DFT results

r2SCAN+rVV10 predicts that MoMn3As3 (C2/m) has a D_calc of 6.93 g/cm^3, an energy of cohesion of 3.99 eV/atom and a total DOS at the Fermi energy of 0.51 per eV per atom.